DFT results

MgLa7 in Fm-3m; OFR2; mean density of states in a window of roughly ±0.4 eV centred on E_F 1.390 states/eV per atom
WV2O6 in P42/mnm, Ta substituting for W, 1 in 4; HSE06; mean density of states in a window of roughly ±0.4 eV centred on E_F 0.034 states/eV per atom; near-E_F spin polarization 100 %; M_tot per cell 15 μB; maximum local spin moment 1.621 μB
Sn3Ge6Si in Cm, Sb substituting for Ge (site 2 of 6), 1 in 18; PBEsol; mean density of states in a window of roughly ±0.4 eV centred on E_F 0.186 states/eV per atom
TiTaW2 in P4mm; PBEsol; mean density of states in a window of roughly ±0.4 eV centred on E_F 1.089 states/eV per atom
Ir2CuO6 in P42/mnm; vdW-DF3-opt1; mean density of states in a window of roughly ±0.4 eV centred on E_F 0.676 states/eV per atom
tetragonal AsCaNi₄P₂ in P4/mmm, neutral arsenic-on-phosphorus antisite (As_P), 32-atom cell; vdW-DF3-opt1; mean density of states in a window of roughly ±0.4 eV centred on E_F 0.624 states/eV per atom
hexagonal AuCZr₂ in P6₃/mmc; HISS; mean density of states in a window of roughly ±0.4 eV centred on E_F 0.566 states/eV per atom
tetragonal Cu₂Ga₃Mn in P4/mmm; r2SCAN; mean density of states in a window of roughly ±0.4 eV centred on E_F 0.304 states/eV per atom; near-E_F spin polarization 6.90 %; maximum local spin moment 3.403 μB
orthorhombic CaO₃V; OFR2; mean density of states in a window of roughly ±0.4 eV centred on E_F 0.373 states/eV per atom
rhombohedral Ba₃Cu₃Si₂ in R-3m; r²SCAN+SOC; mean density of states in a window of roughly ±0.4 eV centred on E_F 0.376 states/eV per atom
orthorhombic AlAsInSb in Pmmn, neutral aluminum-on-antimony antisite (Al_Sb), 32-atom cell; WC; mean density of states in a window of roughly ±0.4 eV centred on E_F 0.390 states/eV per atom
Sc3SiC in Pm-3m, neutral O interstitial, 40-atom cell; HSE06 (remark: doubtful: the cells may differ in a second way, such as a distortion that only some of them made, so their differences needn't come from the stated change); mean density of states in a window of roughly ±0.4 eV centred on E_F 0.401 states/eV per atom
hexagonal B₃Ru₇ in P6₃mc, substitutional phosphorus impurity at the boron site (P_B), 16.7% P; PBEsol; mean density of states in a window of roughly ±0.4 eV centred on E_F 0.900 states/eV per atom
Hf2Nb4CN5 in P3m1, neutral N-on-C antisite, 48-atom cell; HSE06; mean density of states in a window of roughly ±0.4 eV centred on E_F 0.225 states/eV per atom
Ni3Cu3Sn2 in Pmmm, Au substituting for Cu (next to 2 Cu, 6 Ni and 4 Sn), 1 in 12; r2SCAN; mean density of states in a window of roughly ±0.4 eV centred on E_F 0.505 states/eV per atom
tetragonal Ga₂Pt₉Ta in P4/mmm; HSE06; mean density of states in a window of roughly ±0.4 eV centred on E_F 0.331 states/eV per atom
tetragonal BCr₂, substitutional chlorine impurity at the boron site (Cl_B), 25% Cl; PBEsol; mean density of states in a window of roughly ±0.4 eV centred on E_F 0.895 states/eV per atom
tetragonal Ca₅Mg in P4/mmm; LDA; mean density of states in a window of roughly ±0.4 eV centred on E_F 1.096 states/eV per atom
orthorhombic B₄OsPu in Cmmm, neutral boron vacancy (V_B) (site 3 of 3), 24-atom cell; LDA (remark: not the ground state); mean density of states in a window of roughly ±0.4 eV centred on E_F 0.956 states/eV per atom; near-E_F spin polarization 71.01 %; M_tot per cell 16.82 μB; maximum local spin moment 4.000 μB
hexagonal GeSiSn₂ in P6₃mc, neutral tin vacancy (V_Sn) (next to 1 Ge and 3 Sn), 32-atom cell; r2SCAN; mean density of states in a window of roughly ±0.4 eV centred on E_F 0.259 states/eV per atom
Heusler Pd₂SnTi, substitutional platinum impurity at the palladium site (Pt_Pd), 1 in 16; r2SCAN; mean density of states in a window of roughly ±0.4 eV centred on E_F 0.587 states/eV per atom
trigonal CSc₂ in P-3m1; r²SCAN+D3(BJ); mean density of states in a window of roughly ±0.4 eV centred on E_F 0.728 states/eV per atom
tetragonal AlNiTa₄ in P4/mcc, substitutional gallium impurity at the aluminum site (Ga_Al), 1 in 4; HSE06; mean density of states in a window of roughly ±0.4 eV centred on E_F 0.485 states/eV per atom
trigonal In₃Pt₂ in P-3m1, substitutional lead impurity at the indium site (Pb_In) (6-fold site), 1 in 18; r²SCAN-L; mean density of states in a window of roughly ±0.4 eV centred on E_F 0.277 states/eV per atom